Simulation summary

PBE predicts that LaYNiZn<sub>3</sub> (Cm, No. 8) has a bulk modulus of 64 GPa.
r2SCAN+rVV10 predicts that NaLu2TaO6 (P21) has a magnetic moment per atom of 0.00 μ_B/atom.
LDA against the same mixture gives sudburyite (PdSb) (P63/mmc) (compare: mixture) an energy above the competing phase assemblage in the local-density approximation of -37 meV atom⁻¹.
PBE gives AuSnF8 (P-1) (no spin) a ρ<sub>calc</sub> of 4.24 g cm⁻³ and a cohesive energy of the solid of 3.14 eV/atom.